porous organosilicate glass (SiCOH) with two methyl groups to three Si (modelled as Si27C18O45H54), reaction Si-O + H2S → Si-SH + H-O of one molecule with one Si-O bond, at one 1.63 Å bond picked for a low product, with the attacked Si bonded to 3 O and 1 C, and the leaving O to 2 Si at an angle of 151° to the bond
functional: r2SCAN+rVV10
remark: this method missed its lab check on reaction energies; the glass is a bond-switching model
Gibbs energy of reaction Δ$_r$G (25 °C, all partial pressures 1 bar): 0.75 eV
Gibbs energy of reaction Δ$_r$G (400 °C, all partial pressures 1 bar): 1.34 eV
Gibbs energy of reaction Δ$_r$G (900 °C, all partial pressures 1 bar): 2.06 eV

amorphous Si:H at 10 at.% H concentration (cell composition H$_{12}$Si$_{108}$), reaction Si-H + H2S → Si-SH + H2 of one molecule with one Si-H bond, d(Si–H) = 1.49 Å for a single typical bond, attacked Si: 1 H, 3 Si, leaving H: 1 Si
functional: r2SCAN+rVV10
remark: this method missed its lab check on reaction energies; a learned potential made the glass; some cells of the glass have a lower form
reaction free energy ΔG (T = 25 °C, p = 1 bar for each gas, byproduct desorbed into the gas): 0.45 eV
reaction free energy ΔG (T = 400 °C, p = 1 bar for each gas, byproduct desorbed into the gas): 0.60 eV
reaction free energy ΔG (T = 900 °C, p = 1 bar for each gas, byproduct desorbed into the gas): 0.75 eV

Si-rich a-SiN:H with 13 at.% H (Si$_{52}$N$_{56}$H$_{16}$ model), reaction Si-H + HCl → Si-Cl + H2 of one molecule with one Si-H bond, for a 1.49 Å Si–H bond picked as representative, Si environment 1 H + 1 N + 2 Si, leaving H attached to 1 Si
functional: r2SCAN+rVV10
remark: this method missed its lab check on reaction energies; the glass is a bond-switching model
reaction free energy ΔG (T = 25 °C, p = 1 bar for each gas, byproduct desorbed into the gas): -0.19 eV
reaction free energy ΔG (T = 400 °C, p = 1 bar for each gas, byproduct desorbed into the gas): -0.09 eV
reaction free energy ΔG (T = 900 °C, p = 1 bar for each gas, byproduct desorbed into the gas): 0.03 eV

vitreous Hf$_2$Si$_2$O$_5$N$_2$, reaction Si-O + HBr → Si-Br + H-O of one molecule with one Si-O bond, at one 1.6 Å bond picked for a low transition state and for a low product, with the attacked Si bonded to 3 O and 1 N, and the leaving O to 1 Si and 1 Hf at an angle of 137° to the bond
functional: r2SCAN+rVV10
remark: this method missed its lab check on reaction energies; a learned potential made the glass; other bonds change too; the search is unsure in glasses with a metal; the attacked bond doesn't fully break
Gibbs energy of reaction Δ$_r$G (25 °C, all partial pressures 1 bar): 0.60 eV
Gibbs energy of reaction Δ$_r$G (400 °C, all partial pressures 1 bar): 1.19 eV
Gibbs energy of reaction Δ$_r$G (900 °C, all partial pressures 1 bar): 1.94 eV

vitreous ZnSnO$_3$, reaction Sn-O + HF → Sn-F + H-O of one molecule with one Sn-O bond, one scissile bond of 2.05 Å selected for a low-lying transition state, with 6 O around the target Sn and 3 Sn around the leaving O, whose other bonds are at 109° and 144° to it
functional: r2SCAN+rVV10
remark: this method missed its lab check on reaction energies; a learned potential made the glass; other bonds change too; the search is unsure in glasses with a metal; the attacked bond doesn't fully break; the energy may include a settling of the glass
Gibbs energy of reaction Δ$_r$G (25 °C, all partial pressures 1 bar): 0.36 eV
Gibbs energy of reaction Δ$_r$G (400 °C, all partial pressures 1 bar): 0.93 eV
Gibbs energy of reaction Δ$_r$G (900 °C, all partial pressures 1 bar): 1.67 eV

silicon oxycarbide (amorphous, 9 at% C, 0 at% H, model formula Si$_{42}$C$_{10}$O$_{64}$), reaction Si-C + HBr → Si-Br + H-C of one molecule with one Si-C bond, at a representative 1.85 Å Si–C bond, with the attacked Si coordinated by 3 O and 1 C, and the leaving C by 4 Si at 106°, 114° and 122° to that bond
functional: r2SCAN+rVV10
remark: this method missed its lab check on reaction energies; the glass is a bond-switching model
Gibbs energy of reaction Δ$_r$G (25 °C, all partial pressures 1 bar): 0.48 eV
Gibbs energy of reaction Δ$_r$G (400 °C, all partial pressures 1 bar): 1.08 eV
Gibbs energy of reaction Δ$_r$G (900 °C, all partial pressures 1 bar): 1.85 eV

vitreous AlN, reaction Al-N + CH3OH → Al-OCH3 + H-N of one molecule with one Al-N bond, at one 1.9 Å bond picked for a low transition state, with the attacked Al bonded to 4 N, and the leaving N to 5 Al at angles of 85°, 96°, 104° and 133° to the bond
functional: r2SCAN+rVV10
remark: this method missed its lab check on reaction energies; a learned potential made the glass; other bonds change too; the search is unsure in glasses with a metal; the attacked bond doesn't fully break
Gibbs energy of reaction Δ$_r$G (25 °C, all partial pressures 1 bar): 3.36 eV
Gibbs energy of reaction Δ$_r$G (400 °C, all partial pressures 1 bar): 4.17 eV
Gibbs energy of reaction Δ$_r$G (900 °C, all partial pressures 1 bar): 5.21 eV

vitreous GeSe$_2$, reaction Se-Se + H2S → Se-SH + H-Se of one molecule with one Se-Se bond, single bond picked as typical, 2.35 Å, attacked Se with Se/Ge neighbour counts 1/1, leaving Se with Se/Ge counts 1/1, angle 94° to the bond
functional: r2SCAN+rVV10
remark: this method missed its lab check on reaction energies; a learned potential made the glass
Gibbs energy of reaction Δ$_r$G (25 °C, all partial pressures 1 bar): 0.56 eV
Gibbs energy of reaction Δ$_r$G (400 °C, all partial pressures 1 bar): 1.12 eV
Gibbs energy of reaction Δ$_r$G (900 °C, all partial pressures 1 bar): 1.81 eV

vitreous Na$_2$Si$_2$O$_5$, reaction Si-O + HF → Si-F + H-O of one molecule with one Si-O bond, at one 1.58 Å bond picked for a low product, with the attacked Si bonded to 4 O, and the leaving O to 1 Si and 3 Na at angles of 98°, 104° and 114° to the bond
functional: r2SCAN+rVV10
remark: this method missed its lab check on reaction energies; a learned potential made the glass; other bonds change too; the search is unsure in glasses with a metal; the molecule splits at another bond first; the attacked bond doesn't fully break
Gibbs energy of reaction Δ$_r$G (25 °C, all partial pressures 1 bar): -0.94 eV
Gibbs energy of reaction Δ$_r$G (400 °C, all partial pressures 1 bar): -0.35 eV
Gibbs energy of reaction Δ$_r$G (900 °C, all partial pressures 1 bar): 0.42 eV

vitreous GeS$_2$, reaction S-S + HBr → S-Br + H-S of one molecule with one S-S bond, at one 2.06 Å bond picked as typical, with the attacked S bonded to 2 S, and the leaving S to 1 S and 1 Ge at an angle of 96° to the bond
functional: r2SCAN+rVV10
remark: this method missed its lab check on reaction energies; a learned potential made the glass
Gibbs energy of reaction Δ$_r$G (25 °C, all partial pressures 1 bar): 1.21 eV
Gibbs energy of reaction Δ$_r$G (400 °C, all partial pressures 1 bar): 1.74 eV
Gibbs energy of reaction Δ$_r$G (900 °C, all partial pressures 1 bar): 2.42 eV

amorphous SiBCN with 8% H (modelled as Si28B24N54C8H10), reaction B-C + CH3OH → B-OCH3 + H-C of one molecule with one B-C bond, at one 1.53 Å bond picked for a low transition state, with the attacked B bonded to 2 N and 1 C, and the leaving C to 2 B and 2 Si at angles of 86°, 113° and 129° to the bond
functional: r2SCAN+rVV10
remark: this method missed its lab check on reaction energies; the glass is a bond-switching model; this glass's gap and easiest reactions may be those of defects
Gibbs energy of reaction Δ$_r$G (25 °C, all partial pressures 1 bar): 0.21 eV
Gibbs energy of reaction Δ$_r$G (400 °C, all partial pressures 1 bar): 0.94 eV
Gibbs energy of reaction Δ$_r$G (900 °C, all partial pressures 1 bar): 1.87 eV

hybrid organosilica glass (SiCOH) with CH$_2$ substituted for one in four bridging oxygens (simulation cell Si$_{32}$C$_{16}$O$_{48}$H$_{32}$), reaction Si-C + H2S → Si-SH + H-C of one molecule with one Si-C bond, single site chosen for a low-energy transition state: bond length 1.87 Å, Si under attack with 2 O and 2 C neighbors, departing C with 2 H and 2 Si neighbors and angles to the bond of 109°, 110° and 111°
functional: r2SCAN+rVV10
remark: this method missed its lab check on reaction energies; the glass is a bond-switching model
Gibbs energy of reaction Δ$_r$G (25 °C, all partial pressures 1 bar): 1.00 eV
Gibbs energy of reaction Δ$_r$G (400 °C, all partial pressures 1 bar): 1.61 eV
Gibbs energy of reaction Δ$_r$G (900 °C, all partial pressures 1 bar): 2.38 eV

vitreous HfSiO$_4$, reaction Si-O + NH3 → Si-NH2 + H-O of one molecule with one Si-O bond, one typical site, d(Si–O) = 1.59 Å, ∠Si–O–Hf = 157°, attacked Si coordination 4 O, leaving O coordination 1 Si + 1 Hf
functional: r2SCAN+rVV10
remark: this method missed its lab check on reaction energies; a learned potential made the glass; other bonds change too; the search is unsure in glasses with a metal; the attacked bond doesn't fully break
Gibbs energy of reaction Δ$_r$G (25 °C, all partial pressures 1 bar): 0.95 eV
Gibbs energy of reaction Δ$_r$G (400 °C, all partial pressures 1 bar): 1.56 eV
Gibbs energy of reaction Δ$_r$G (900 °C, all partial pressures 1 bar): 2.32 eV

vitreous As$_2$Se$_3$, reaction As-Se + HF → As-F + H-Se of one molecule with one As-Se bond, scission of a representative 2.41 Å bond, with 3 Se around the attacked arsenic and 2 As subtending 94° at the leaving selenium
functional: r2SCAN+rVV10
remark: this method missed its lab check on reaction energies; a learned potential made the glass
Gibbs energy of reaction Δ$_r$G (25 °C, all partial pressures 1 bar): 0.78 eV
Gibbs energy of reaction Δ$_r$G (400 °C, all partial pressures 1 bar): 1.26 eV
Gibbs energy of reaction Δ$_r$G (900 °C, all partial pressures 1 bar): 1.87 eV

vitreous Si$_4$O$_5$N$_2$, reaction Si-N + H2 → Si-H + H-N of one molecule with one Si-N bond, one site selected as typical, initial bond length 1.71 Å, attacked Si linked to 1 O and 3 N, leaving-group N to 3 Si at 113° and 119° to the bond being broken
functional: r2SCAN+rVV10
remark: this method missed its lab check on reaction energies; a learned potential made the glass; the attacked bond doesn't fully break
Gibbs energy of reaction Δ$_r$G (25 °C, all partial pressures 1 bar): 2.50 eV
Gibbs energy of reaction Δ$_r$G (400 °C, all partial pressures 1 bar): 3.01 eV
Gibbs energy of reaction Δ$_r$G (900 °C, all partial pressures 1 bar): 3.71 eV

vitreous La$_2$Si$_2$O$_7$, reaction La-O + CH3OH → La-OCH3 + H-O of one molecule with one La-O bond, one representative scissile bond (2.51 Å), attacked La centre bound to 7 O, leaving-group O bound to 1 Si and 2 La at 97° and 136° to the scissile bond
functional: r2SCAN+rVV10
remark: this method missed its lab check on reaction energies; a learned potential made the glass; other bonds change too; the search is unsure in glasses with a metal; the molecule falls apart with no barrier
Gibbs energy of reaction Δ$_r$G (25 °C, all partial pressures 1 bar): 1.77 eV
Gibbs energy of reaction Δ$_r$G (400 °C, all partial pressures 1 bar): 2.54 eV
Gibbs energy of reaction Δ$_r$G (900 °C, all partial pressures 1 bar): 3.52 eV

Si$_{40}$O$_{40}$N$_{18}$C$_{10}$H$_{14}$ model of amorphous SiOCN with 11 at.% hydrogen, reaction Si-O + HCl → Si-Cl + H-O of one molecule with one Si-O bond, attack at the Si of one SiO3N1 unit, 1.62 Å bond picked for low saddle-point energy, leaving O shared by 2 Si with a bridging angle of 111°
functional: r2SCAN+rVV10
remark: this method missed its lab check on reaction energies; the glass is a bond-switching model; the attacked bond doesn't fully break
Gibbs energy of reaction Δ$_r$G (25 °C, all partial pressures 1 bar): 0.71 eV
Gibbs energy of reaction Δ$_r$G (400 °C, all partial pressures 1 bar): 1.30 eV
Gibbs energy of reaction Δ$_r$G (900 °C, all partial pressures 1 bar): 2.06 eV

vitreous Ta$_3$N$_5$, reaction Ta-N + NH3 → Ta-NH2 + H-N of one molecule with one Ta-N bond, one representative bond of length 2.08 Å between the attacked Ta (bound to 6 N) and the departing N (bound to 4 Ta, at 99°, 103° and 110° to the bond)
functional: r2SCAN+rVV10
remark: this method missed its lab check on reaction energies; a learned potential made the glass; other bonds change too; the search is unsure in glasses with a metal; the molecule splits at another bond first; the attacked bond doesn't fully break; the search may have missed a lower form
Gibbs energy of reaction Δ$_r$G (25 °C, all partial pressures 1 bar): 2.14 eV
Gibbs energy of reaction Δ$_r$G (400 °C, all partial pressures 1 bar): 2.82 eV
Gibbs energy of reaction Δ$_r$G (900 °C, all partial pressures 1 bar): 3.69 eV